At the r²SCAN level, SrCa2LaPd (space group P4/mmm) shows a product of resistivity and electron mean free path along the least favourable axis of 40.8 ×10⁻¹⁶ Ω m².
According to r²SCAN, tetragonal Cs₃Re₂SF₁₀ (space group #139) has a D(EF) with spin-orbit interaction of 0.65 per eV per atom.
According to r2SCAN+U, cubic Ni₆PdO₈ (space group #225) has a magnetic moment of 0.00 Bohr magnetons per atom.
According to r²SCAN, Sr2PbZrO6 (space group P21/c) has an energy offset between the first and second valence bands of 0.00 eV.
At the r²SCAN level, orthorhombic Ti₄C₂Se (space group #63) shows a L* (CIELAB colour) of 74, an a* value of 1, a b* (CIELAB color) of 5 and a CIE 1976 a,b chroma of 5.
According to r²SCAN, Ca8RhAu2 (space group C2/m) has a bulk elastic modulus of 24 GPa.
According to r²SCAN, monoclinic Cu₂HgIn₂S₅ (space group #8) has a mean net atomic charge of Cu from Bader analysis of 0.54 e, a mean net atomic charge of Hg from Bader analysis of 0.55 e, a mean net atomic charge of In from Bader analysis of 1.30 e and a mean net atomic charge of S from Bader analysis of -0.85 e.
At the r²SCAN level, rhombohedral Ca₃Ni₇Al₂ (space group #166) shows a Ca 3d partial density of states at the Fermi level per eV per Ca atom of 0.27, a Ni 3d partial density of states at the Fermi level per eV per Ni atom of 0.67 and an Al 3p partial density of states at the Fermi level per eV per Al atom of 0.48.